LaAu4Al3 (No. 123) (at the lattice parameters of LaAu4Ga3) was studied in r2SCAN+rVV10 (remark: doubtful), where its density of states within about 0.2 eV of the Fermi level equals 0.491 states/eV per atom.